Computed values

| formula | symmetry | case | functional | result |
|---|---|---|---|---|
| orthorhombic Ta7Mo | Cmmm | substitutional hafnium on the tantalum site (Hf_Ta) (next to 8 Ta), doped with 3.57% hafnium | DFT-r2SCAN | density of states within about 0.4 eV of the Fermi level 1.158 states/eV per atom |
| orthorhombic Nb2MoVS8 | Pmm2 | - | DFT-r2SCAN | density of states within about 0.4 eV of the Fermi level 0.353 states/eV per atom; spin polarisation near the Fermi level -15.96 %; largest spin moment on one atom 1.224 μB |
| NiAu5 | C2/m | - | DFT-PBEsol | elastic Debye temperature 171.7 K |
| tetragonal Li2Cu2TiS4 | I-42m | neutral copper vacancy (V_Cu), relative to the pure elements, supercell of 36 atoms | MACE-MPA-0+D3(BJ) (machine-learned potential) | defect formation energy 0.84 eV |